Simulation summary

Within r²SCAN, Cu2FeMg (P-1, No. 2) is found to have a density ρ of 6.33 g/cm³, an energy relative to competing phases of 59 meV per atom, a cohesive energy of 3.58 eV per atom and a DOS at EF of 0.47 per eV per atom.
Within r²SCAN, Mn2Ti3N5 (Immm) is found to have a density ρ of 5.68 g/cm³, an energy relative to competing phases of 22 meV per atom, a cohesive energy of 5.83 eV per atom and a DOS at EF of 0.36 per eV per atom.
Li7O3 (R-3) was studied in r²SCAN, where its density ρ equals 1.84 g/cm³, its energy relative to competing phases equals 63 meV per atom and its cohesive energy equals 3.68 eV per atom.
Sn2AgHf (Pmma, No. 51) was studied in r²SCAN, where its density ρ equals 10.19 g/cm³, its energy relative to competing phases equals 44 meV per atom, its cohesive energy equals 4.09 eV per atom and its DOS at EF equals 0.30 per eV per atom.